First-principles data

Calculations on TaPbC2 in P3m1, #156 with DFT-LDA yield a calculated band gap of 0.0 eV.

With HSE06 hybrid DFT, we obtain for TaV4Mo in Cmmm a calculated band gap of 0.0 eV.

With ωB97X, we obtain for Mg2CuGaSe4 in Ama2 a calculated band gap of 5.6 eV.

Calculations on Co5Ru4Ni in P3m1, #156 with PBEsol+DMFT yield a calculated band gap of 0.0 eV.

Calculations on thulium oxide selenide (Tm2O2Se) in P-3m1, #164 (using the Tm2O2S cell parameters) with PBEsol+SOC yield a calculated band gap of 0.0 eV.

Calculations on In2SnS in Cm, #8 with HSE06 hybrid DFT yield a calculated band gap of 0.0 eV.

Calculations on barium tin oxide (BaSnO3) in R-3, #148 (pressure: 15 GPa) with BLYP+D3 yield a calculated band gap of 2.8 eV. Experiment gives BaSnO3 (perovskite, Pm-3m) at ambient pressure a band gap of 3.1 eV.

Calculations on Ag2ZnSiSe2Te2 in C2 with r2SCAN meta-GGA yield a calculated band gap of 0.7 eV.

With HSE06 hybrid DFT, we obtain for Rb2Te5 in C2/m, #12 a calculated band gap of 1.0 eV.

With PBEsol+DMFT, we obtain for VTaFe4 in F-43m, #216 a calculated band gap of 0.0 eV.

With HSE06 hybrid DFT, we obtain for Y5ScIr3Pd3 in Imm2, #44 a calculated band gap of 0.0 eV.

Calculations on CuHg2AlTe4 in Pmn2_1, #31 (ε_[100] = -1%, uniaxial) with evGW@r2SCAN yield a calculated band gap of 0.6 eV.

With rVV10, we obtain for C18H22Al2O4Se2 in P-1, #2 (pressure: 2 GPa) a calculated band gap of 3.2 eV.

Calculations on WOBr2I2 in P-1, #2 (57% unlike-species pairs, P-1 ordering) with HSE06 hybrid DFT yield a calculated band gap of 0.8 eV.

With PBE0, we obtain for BaYAlO4 in Imma, #74 (using the BaScAlO4 cell parameters) a calculated band gap of 4.5 eV.

Calculations on MgCd4O5 in I4/m (+2% uniaxial strain along [100]) with HSE06 hybrid DFT yield a calculated band gap of 1.2 eV.

Calculations on YBi3Mo4N12 in C2, #5 with DFT (PBEsol) yield a calculated band gap of 1.0 eV.

With r2SCAN meta-GGA, we obtain for LaZnHfAs3 in P21/m (-1.2% uniaxial strain along [001]) a calculated band gap of 0.0 eV.

Calculations on full-Heusler ZrCo2Ga in Fm-3m (+2% biaxial strain in the (001) plane) with PBEsol+DMFT yield a calculated band gap of 0.0 eV.

Calculations on Zn3Mn3Se2Te4 in P3m1, #156 with PBEsol+DMFT yield a calculated band gap of 0.4 eV.

Calculations on Ba3GeSe4 in P4/mmm, #123 with HSE06 hybrid DFT yield a calculated band gap of 1.8 eV.

Calculations on HfTi2N in Cmmm with PBEsol+SOC yield a calculated band gap of 0.0 eV.

With evGW@r2SCAN, we obtain for K3Ca2F7 in I4/mmm, #139 a calculated band gap of 11.1 eV.

Calculations on C6H4S4 in P-1 (at 1.5 GPa) with HSE06+D3(BJ) yield a calculated band gap of 2.4 eV.